First-principles data

compound & space group & case & theory & remark & result \\
\hline
non-crystalline SiO₂ with 4.1 surface OH groups per square nanometer & - & reaction O-H* + Hf(NMe2)4 → O-Hf(NMe2)3* + HNMe2 (Hf(NMe2)4 = tetrakis(dimethylamido)hafnium) at a full inhibitor layer of trimethoxy(propyl)silane (bound by Si(nPr)(OMe)3 + H* → SiC5H13O2* + CH4O; 2.8 per nm²), 1.45 nm² supercell & ωB97M-V//r2SCAN+rVV10 & not checked against measurements; from a constrained structure, not a true saddle; one patch of a glass that a learned potential made; the slab has a lower form & TS energy relative to separated reactants 1.04 eV; activation barrier from the adsorbed state 1.81 eV \\
amorphous InGaZnO4 of low density (5.53 g/cm³) & - & Ga atom (bonded to 4 O at 1.83 to 1.91 Å), defect-free, quenched sample 7 & r2SCAN with semicore states & such values missed their lab check; a learned potential made the glass & C_Q(⁷¹Ga) -19.9 MHz \\
gaseous RuS3 & - & name: ruthenium trisulfide & ωB97X-D3(BJ) & - & harmonic vibrational frequency of mode 1 of 6 (ascending order) 96 cm-1; harmonic vibrational frequency of mode 2 of 6 (ascending order) 176 cm-1; harmonic vibrational frequency of mode 3 of 6 (ascending order) 176 cm-1; harmonic vibrational frequency of mode 4 of 6 (ascending order) 563 cm-1; harmonic vibrational frequency of mode 5 of 6 (ascending order) 619 cm-1; harmonic vibrational frequency of mode 6 of 6 (ascending order) 619 cm-1 \\
hafnon (hafnium orthosilicate) & - & O-site vacancy, charge +1, spin 1/2, about Cs symmetry, nucleus: Si with 3 O at 1.61 Å, with the most spin & HSE06 & this charge is never the stable one; the isotropic part lacks core polarization & isotropic hyperfine constant a(²⁹Si) -517 MHz; axial component b of the ²⁹Si hyperfine tensor (A∥ = a + 2b) -41.8 MHz \\
polar orthorhombic (Pca21) ZrO2 with Sr on 3.12% of the cation sites and compensating vacancies on 1.56% of the O sites & - & (111) film at 0% biaxial strain, one quasi-random Zr31SrO63 cell, uniform polarization reversal with oxygen crossing the cation planes, through Pbcm & r2SCAN+rVV10 & - & mean anion travel with respect to the cation sublattice 0.694 Å; path-averaged effective charge of an anion -2.01 e \\
AlMe2Cl adsorbed on bare anatase TiO2(101) & - & coverage 0.86 × 10¹⁴ cm⁻², molecular state & rev-vdW-DF2//r2SCAN+rVV10 & not checked against measurements & adsorption energy referenced to half a gas-phase [AlMe2Cl]2 molecule -1.17 eV \\
adsorbate-free Mo (110) facet & - & N atom (in H6NSi3; bonded to 3 Si, and to Mo of the surface) of reacted trisilylamine (split into H7NSi3 (on Mo) and 2 × H (on Mo)), at a coverage of 0.89/nm² & r2SCAN on r2SCAN+rVV10 geometries & other products may be lower & ground-state Bader charge of N -2.22 e; net Bader charge of the core-ionized nitrogen atom, core-hole charge included -1.74 e; adsorbate Bader electron gain in the core-hole state (overstates charge transfer) 0.92 \\
amorphous indium zinc oxide with an atomic In:Zn ratio of 1:1 & - & O atom (bonded to 2 In and 2 Zn; 3.53 Å from the defect) at an O vacancy (charge 0; the missing O was bonded to 1 In and 3 Zn; nearest metals In at 1.5 Å, Zn at 1.7 Å, Zn at 2.4 Å, Zn at 2.4 Å and In at 3.4 Å) & HSE06 on r2SCAN geometries & such values missed their lab check; a learned potential made the glass & oxygen-17 quadrupolar coupling C_Q 2.57 MHz \\
substitutional Cl at the O site in a-InGaZnO with In:Ga:Zn = 3:2:1 & - & threefold O site in the pristine host, with Zn at 2.01 Å and In at 2.04 and 2.10 Å & HSE06 (relaxed in HSE06) & a learned potential made the glass; not checked against measurements; one site in one model; the ion has left its site, so it's more like an interstitial near a neutral vacancy & transition level (+1/-1) below E_c -0.63 eV \\
gaseous Ga(OMe)3 & - & name: trimethoxogallium & PBE0-D3(BJ)//ωB97X-D3(BJ) & not checked against measurements & vertical ionization energy 9.66 eV; IP_ad (cation rearranges during geometry optimization) 8.77 eV; adiabatic EA 0.78 eV; negative-ion vertical detachment energy 1.92 eV \\
H_i in a-In-Ga-Zn-O (In:Ga:Zn = 2:1:3) & - & mean over 3 sites with 3 Zn around the site, Fermi level at the conduction band minimum, against ½H2 & HSE06 & a learned potential made the glass; not checked against measurements & formation energy in charge state -1 (hydride configurations only for charge -1) 1.20 eV \\
a-Al₂O₃/a-SiO₂ stack & - & O atom (bonded to 3 Al at 1.73 to 1.88 Å; 3.7 Å from the defect's centre; 5.4 Å into the amorphous Al2O3 from the interface) at an O vacancy (charge 0; 4.4 Å into the amorphous Al2O3 from the interface) in a stack & PBEsol ΔSCF on HSE06 geometries & atoms' shifts narrowly missed their lab check; one small model of the interface; includes a wider rearrangement of the stack; atoms move off their sites & O 1s chemical shift from the average binding energy in the bulk-like region of the amorphous Al₂O₃ in the absence of the defect -0.36 eV; O 1s initial-state shift with respect to the average binding energy in the interior of the amorphous Al₂O₃ without the defect -0.36 eV; ΔBE(O 1s), final-state component, w.r.t. avg. BE inside defect-free a-Al₂O₃ 0.00 eV \\
wz-AlN with a cation-site La concentration of 16.7% & - & (0001) film, -2% biaxial strain, one Al₄₀La₈N₄₈ SQS & LDA & the same calculation in r2SCAN+rVV10 missed its lab check & k_t² 2.9 % \\
gas-phase addition of SiH₄ to WO₂Cl₂ to form WO(SiH₃)(OH)Cl₂ & - & - & ωB97M-V//ωB97X-D3(BJ) & - & Eckart-barrier tunneling enhancement factor at the highest saddle point at 100 °C 5.5; Eckart-barrier tunneling enhancement factor at the highest saddle point at 200 °C 2.5; Eckart-barrier tunneling enhancement factor at the highest saddle point at 300 °C 1.8; Eckart-barrier tunneling enhancement factor at the highest saddle point at 400 °C 1.5 \\
gaseous In(NH3) & - & name: ammineindium & binary-encounter-Bethe (BEB) theory on Hartree-Fock orbitals with an ωB97M-V threshold & not checked against measurements & total electron impact ionisation cross-section at 8 eV 2.05 Å²; total electron impact ionisation cross-section at 10 eV 3.12 Å²; total electron impact ionisation cross-section at 12 eV 4.11 Å²; total electron impact ionisation cross-section at 15 eV 5.21 Å²; total electron impact ionisation cross-section at 20 eV 6.50 Å²; total electron impact ionisation cross-section at 30 eV 7.99 Å² \\
Bi-doped brookite TiO₂ (2 Bi on Ti sites and 1 oxygen vacancy per 8 f.u.) & - & space group P1, fully optimized lattice, most stable atomic arrangement found & r2SCAN+rVV10 & not checked against measurements; the brookite cell is partly reconstructed; the brookite cell's phonons weren't tested & mean distance between bismuth and its coordinating neighbours 2.331 Å; Bi effective coordination number 5.7; mean distance between titanium and its coordinating neighbours 1.931 Å; Ti effective coordination number 5.3 \\
rutile TiO₂ codoped with 1 Be_Ti and 2 Ta_Ti per 8 f.u. & - & lowest-energy configuration found, relaxed to zero stress, space group Cm, parent rutile axes with a ≤ b & LDA & the same calculation in r2SCAN+rVV10 missed its lab check; the rutile cell is partly reconstructed; the cell is polar, so this may be a frozen ferroelectric's response; undoped rutile TiO2 comes out much too soft & soft phonon frequency for polarization along a 86 cm-1; frequency of the soft mode polarized along b 112 cm-1; soft-mode frequency ω_s in the c direction 206 cm-1; relative contribution of the soft mode to the lattice dielectric constant along a 0.17; fractional soft-mode contribution to ε_ion along b 0.70; c-axis soft-mode contribution normalized to the c-axis ionic dielectric constant 0.16 \\
O interstitial near the amorphous SiO₂/amorphous InGaZnO₄ interface & - & 1.7 Å into the amorphous InGaZnO4 from interface 2, bonded to 1 O at charge +2, bonded to 1 Ga + 1 In + 1 Zn at charge -2 & HSE06 & one site in one model; the glass itself may hold the carrier; not converged with the cell's size; this method missed its lab check; includes rebonding & E − E_V of amorphous InGaZnO₄ for the vertical +2 → +1 transition 2.59 eV; Franck-Condon relaxation energy in charge state +1 after the vertical transition from +2 2.24 eV; mass-weighted displacement ΔQ between charge states +2 and +1 8.4 amu^½ Å \\
the reaction SiH2I* → SiH2* + I* on Si-terminated IrSi(011) (axes b < a < c) & - & - & rev-vdW-DF2 & not checked against measurements & reaction energy for separately adsorbed reactants and products -0.19 eV \\
gas-phase protolysis Pt(MeCp)(CH3)3 + N2H4 → Pt(NH2NH)(CH3)3 + MeCpH & - & MeCpH: 1-methylcyclopentadiene & PW6B95-D3(BJ)//ωB97X-D3(BJ) & the same calculation in ωB97M-V missed its lab check on transition metals' reaction enthalpies & ΔH_rxn at 298 K 141.0 kJ mol⁻¹ \\
ruthenium metal (Ru) & P6₃/mmc, #194 & freestanding 3.05-nm-thick (101̄0)-oriented thin film, thickness 26 atomic layers, ruthenium outermost on each face, cut 0.78 Å above the subsurface layer, 300 K, current flow in the [12̄10] direction, resolved by atomic-sphere projection & r2SCAN & magnetic here, unlike the bulk, perhaps spuriously; functionals differ widely on its moments & relative contribution of atomic layer 1 from the top to the ballistic conductance 5.2 %; relative contribution of atomic layer 2 from the top to the ballistic conductance 4.9 %; relative contribution of atomic layer 3 from the top to the ballistic conductance 4.3 %; relative contribution of atomic layer 4 from the top to the ballistic conductance 3.6 %; relative contribution of atomic layer 5 from the top to the ballistic conductance 3.7 %; relative contribution of atomic layer 6 from the top to the ballistic conductance 3.9 % \\
the reaction CH3C(O)CHC(CH2)O* → CH2C(O)CHC(CH2)O* + H* on Pt(111) & - & - & harmonic transition-state theory on optB88-vdW//rev-vdW-DF2 & the same calculation in rev-vdW-DF2 missed its lab check on barriers & log10 k_fwd (s⁻¹) at 200 °C 3.7; log10 k_fwd (s⁻¹) at 300 °C 5.2; log10 k_fwd (s⁻¹) at 400 °C 6.2; log10 of the reverse rate constant in s⁻¹ at 300 °C, per site at unit coverages 5.3 \\
reaction ReO₃Cl(g) + e⁻ → ReO₃⁺(g) + Cl⁻(g) + e⁻ & - & - & r2SCAN-D4//ωB97X-D3(BJ) & not checked against measurements & thermodynamic energy threshold E_thr at 0 K 11.28 eV \\
one H2O molecule on free-standing monolayer h-BN with a ten-atom hole (two fused rings) whose 8 rim atoms each carry one H & - & the relaxed defect's two sides differ, and one is called the upper & rev-vdW-DF2 on r2SCAN+rVV10 geometries & r2SCAN+rVV10 missed its lab check on the few such cases measured; the molecule can also react with the sheet & adsorption energy (in its physisorption well on the upper side, negative if bound) -0.340 eV \\